Calculated properties

According to r²SCAN+rVV10, C14H20ClN in P21, no. 4 has an electron occupation of the 3p subshell per chlorine atom of 5.7 and an occupied Cl 3p band center relative to the valence band maximum of -0.42 eV. At the r²SCAN+U level, Cr4OF11 in P-1, no. 2 shows an electron occupation of the 3d subshell per chromium atom of 3.8, an occupied Cr 3d band center relative to the valence band maximum of -2.77 eV, an electron occupation of the 2p subshell per oxygen atom of 4.6, an occupied O 2p band center relative to the valence band maximum of -3.31 eV, an electron occupation of the 2p subshell per fluorine atom of 5.6 and an occupied F 2p band center relative to the valence band maximum of -4.26 eV.